First-principles data

clean α-Al2O3(0001), reaction Al* + HCOOH(g) → Al(HCOO)* + H* (on O) at a top Al atom (originally bonded to 3 O), 1.37 nm^2 surface supercell by HSE06-D3(BJ)//r²SCAN+rVV10 (remark: not checked against measurements) -> ligand uptake energy (negative = exothermic) -2.46 eV
α-AlF3 (11-20) surface, reaction Al(CH3)2* + F* + CH4(g) → Al(CH3)3* + HF(g) at a top Al atom (originally bonded to 5 F), 1.39 nm^2 surface supercell by ωB97M-V//r²SCAN+rVV10 (remark: not checked against measurements; a state may be metastable; includes a rearrangement of the surface) -> ligand uptake energy (negative = exothermic) 2.59 eV
chlorinated m-HfO2(-111) with 9.2 Cl/nm², reaction Hf(HCOO)3* + Cl* + HCOOH(g) → Hf(HCOO)4* + HCl(g) at a top Hf atom (originally bonded to 4 O and 3 Cl), 1.31 nm^2 surface supercell by ωB97M-V//r²SCAN+rVV10 (remark: not checked against measurements; includes the strain of a crowded layer; may include a rearrangement of the surface) -> ligand uptake energy (negative = exothermic) -0.92 eV